DFT results

We ran DD-PBE0 + transition-state theory with r2SCAN prefactors on missing oxygen atom in amorphous In-Zn oxide with an In-to-Zn atomic ratio of 1:1 (162-atom sample no. 4) (remark: a learned potential made the glass; not checked against measurements; the highest saddle's energy is only estimated) and found that its activation energy of the defect diffusion coefficient, charge +2, 100–400 °C is 1.42 eV and its lg(D_0 / cm² s⁻¹), charge state +2, Arrhenius fit over 100–400 °C is -1.6.